{"compound": "anatase phase of TiO2", "system": "I41/amd structure, constrained to the SrVO3 lattice in the (001) film plane", "method": "PBEsol", "remark": "not checked against measurements", "strain energy relative to the stress-free cell [meV per formula unit]": 7.0, "mean in-plane stress (positive if tensile) [GPa]": 3.1, "imposed biaxial strain (positive if tensile) [%]": 1.08}